Computed values

With vdW-DF-C09, we obtain for a hafnium atom occupying a tantalum lattice site (Hf_Ta) in TaCu2LiSe4 (P-42m) (1 in every 4 substituted) (remark: doubtful: it includes the strain energy of another functional's geometry) a substitution energy of -0.42 eV.
With PBEsol, we obtain for PtRh2Ru(100) surface (I4/mmm) (9.5 Å thick) a specific surface energy of 2.90 J/m².
With rSCAN, we obtain for NaCl-type gallium(III) phosphide(001) surface (10.2 Å thick) an electronic DOS in a window of about ±0.2 eV centered on the Fermi energy of 0.474 states/eV per atom.
Calculations on Be25As2Te27 (Imm2) (small pair separation) with r2SCAN (remark: doubtful) yield a pair interaction energy (negative = attractive) of -1.925 eV.